Simulation summary

rev-vdW-DF2 run on Ru(101̄0) with subsurface interstitial F, F coverage of 1.4 atoms/nm², most favorable site 2.15 to 4.3 Å beneath the surface finished: height of the fluorine atom over the uppermost atoms of the pristine surface = -3.49 Å, d_min(F–Ru) = 1.97 Å, Bader charge on F = -0.70 e
rev-vdW-DF2 run on transition state for diffusion of F into the Si/Ti-terminated C54-TiSi2(131) surface, axes a < b < c, the most weakly bound atom of an adsorbed layer of 9.5 F atoms/nm² (7 per cell), with the others left on the surface, between its most stable site on the surface and that up to 2.15 Å deep (remark: the saddle leads to a state with another adatom moved) finished: height of the fluorine atom over the uppermost atoms of the pristine surface = -1.42 Å, d_min(F–Si) = 1.82 Å, d_min(F–Ti) = 2.08 Å, distance from F to its nearest F neighbor in the adlayer = 3.81 Å, Bader charge on F = -0.94 e
rev-vdW-DF2 run on transition state for F penetration into the Si-terminated TaSi₂(101̄2) surface, F adlayer at 4.9 atoms nm⁻², 5 per cell, its weakest-bound atom between the most stable site no deeper than 2.15 Å and the most stable site 2.15–4.3 Å deep, other adatoms left on the surface (remark: the saddle leads to a state with a displaced host atom) finished: height of the fluorine atom over the uppermost atoms of the pristine surface = -2.48 Å, d_min(F–Ta) = 2.24 Å, d_min(F–Si) = 2.59 Å, distance from F to its nearest F neighbor in the adlayer = 5.31 Å, Bader charge on F = -0.79 e
rev-vdW-DF2 run on activated complex for fluorine diffusion into the (010) face of NiSi terminated by nickel and silicon, b shortest, c longest axis, 1.7 F atoms/nm², between the most stable site up to 2.15 Å below the surface and the most stable one 2.15–4.3 Å below (remark: the saddle leads to a state with a displaced host atom) finished: height of the fluorine atom over the uppermost atoms of the pristine surface = -2.25 Å, d_min(F–Si) = 1.68 Å, d_min(F–Ni) = 2.10 Å, Bader charge on F = -0.91 e
rev-vdW-DF2 run on W(100) with subsurface interstitial F, F coverage of 1.2 atoms/nm², most favorable site 2.15 to 4.3 Å beneath the surface finished: height of the fluorine atom over the uppermost atoms of the pristine surface = -3.60 Å, d_min(F–W) = 2.02 Å, Bader charge on F = -0.83 e
rev-vdW-DF2 run on atomic F on the Rh(100) surface, the most weakly bound atom of an adsorbed layer of 10.4 F atoms/nm² (6 per cell), with the others left on the surface, most stable site finished: height of the fluorine atom over the uppermost atoms of the pristine surface = 1.59 Å, d_min(F–Rh) = 2.07 Å, distance from F to its nearest F neighbor in the adlayer = 2.86 Å, Bader charge on F = -0.54 e
rev-vdW-DF2 run on the transition state for diffusion of F into the Sc-terminated ScSi(010) surface, axes c < a < b, the most weakly bound atom of an adsorbed layer of 5.2 F atoms/nm² (3 per cell), with the others left on the surface, between its most stable site on the surface and that up to 2.15 Å deep (remark: the saddle leads to a state with another adatom moved) finished: height of the fluorine atom over the uppermost atoms of the pristine surface = -0.70 Å, d_min(F–Sc) = 1.93 Å, distance from F to its nearest F neighbor in the adlayer = 3.82 Å, Bader charge on F = -0.85 e